PBEsol gives CuCo in Cmmm, #65 (10 GPa) a V/N of 10 Å³/atom.